| compound | system | method | remark | bulk-to-segregation-site energy difference for the solute, substitutional in bulk NiSi2 as reference (negative = exothermic segregation) [eV] |
|---|---|---|---|---|
| S substituting for Ni at the Σ5 (310)[001] symmetric tilt grain boundary in fluorite NiSi2 | substituting on the most open Ni site, one solute atom per 0.92 nm² | r²SCAN | not checked against measurements; the solute relaxes over 1 Å off that site | -2.62 |